Simulation summary

1. RbYTe₂ in P-3m1: DFT-HSE06 calculated electronic band gap 2.06 eV